First-principles data

monoclinic Al$_{2}$Ga$_{2}$TeSe$_{2}$S (space group Pm) | mTASK | calculated VBM–CBM gap: 2.37 eV
tetragonal MgLa$_{2}$N$_{2}$ (space group I4/mmm) | HSE | mean density of states in a window of roughly ±0.2 eV centred on E$_{F}$: 0.277 states/eV per atom
tetragonal Zr$_{2}$TaRh (space group P4/mmm) | GGA-PBEsol (remark: without LO-TO splitting) | highest Γ-point phonon frequency: 212 cm-1
tetragonal Mg$_{4}$NiGa (space group I422) | PET-OMat-S (machine-learned potential) | c$_{44}$: 32.92 GPa | ν$_{H}$: 0.314